| formula | space group | system | functional | remark | result |
|---|---|---|---|---|---|
| Mg₂InSbN₄ | #31 | antisite In on the Mg sublattice (In_Mg) | HSE06 | - | (+1/0) charge transition level above the VBM 2.21 eV; (+1/0) charge transition level below the CBM 0.03 eV |
| C₂₀H₂₈N₈Na₂NiO₆ | #2 | (012)-oriented surface, top layer N (out of NH), then H (out of 3 H), C (out of C₂O), H (out of CNH), CN (out of C₂NH₂), H (out of CH), C (out of CH), CH₂ (out of C₂NH₂), OH, CN (out of CNH), CO (out of C₂O), 2 H (out of 3 H), Na, H (out of NH) and C, from the bulk band edges | r2SCAN+rVV10 | - | EA 2.18 eV |
| Na₂O₂·8H₂O | #15 | (100)-oriented surface, top layer H, then O, from the bulk band edges | r2SCAN+rVV10 | - | IP 4.68 eV |
| Ca₂CoRhO₆ | #2 | (010)-oriented surface, top layer a half layer of Co, then O | r²SCAN | - | Δz of surface Co (positive away from the slab center) -0.49 Å |
| alpha-MnAs | #194 | (0001)-oriented surface, top layer a half layer of Mn, then As | r²SCAN | - | half the trace of the surface stress tensor (tensile positive) 0.8 N/m |
| InAlN₂ | #122 | Sn on the In site (Sn_In) | r2SCAN with HSE06 band edges | - | (+1/0) charge transition level above the VBM 2.51 eV; (+1/0) charge transition level below the CBM 0.03 eV |
| chalcopyrite CuGaTe2 | I-42d | Te on Ga's site | r2SCAN+rVV10 with HSE06 band edges | - | unpaired electron count at charge +1 0.00; unpaired electron count at charge 0 1; unpaired electron count at charge -1 0.00; unpaired electron count at charge -2 1; unpaired electron count at charge -3 0.00 |
| TiO2(B) | C2/m | Al on Ti's site, site 4i at 0.19 0 0.78 | r2SCAN with HSE06 band edges | further charges may be stable | zero-phonon transition energy for electron capture by the q = 0 defect 3.24 eV; Franck–Condon shift for electron capture at charge 0 1.40 eV; mean phonon energy of the q → q − 1 electron-capture transition with q = 0 65 meV; lower limit on the Huang–Rhys factor for electron capture by a center of charge 0 21.4; classical electron capture barrier for charge state 0 0.61 eV; emission peak energy for radiative electron capture in charge state 0 1.85 eV |
| InSiTe₃ | #12 | I on the Te site (I_Te), Wyckoff 4i, x = 0.25, y = 0, z = 0.26, growth conditions giving the defect its lowest formation energy | r2SCAN+rVV10 with HSE06 band edges | further charges may be stable | defect formation enthalpy with the Fermi energy at midgap 0.66 eV |
| monoclinic Bi₂O₃ | - | Mg on the Bi site (Mg_Bi), Wyckoff position 4e at (0.02, 0.18, 0.36) | r2SCAN with HSE06 band edges | further charges may be stable | (+1/-1) charge transition level above the VBM 0.60 eV; (+1/-1) charge transition level below the CBM 2.77 eV |
| Be₂SnGeP₄ | #82 | P vacancy (V_P), at the defect's most favorable μ limit | r2SCAN with HSE06 band edges | - | defect formation energy ΔH_D,q (q = +1, E_F = E_V) 1.28 eV; defect formation energy ΔH_D,q (q = 0, E_F = E_V) 1.86 eV; defect formation energy ΔH_D,q (q = -1, E_F = E_V) 2.97 eV |
| Mg2Ni3Rh | R-3m | (10-11) surface, ending in Mg over Ni2Rh | r²SCAN | - | vacuum work function 3.18 eV |